Compound & Space group & Functional & Calculated band gap E_g [eV] \\
\hline
Tl2KS2 & No. 166 & r2SCAN+rVV10 & 0.0 \\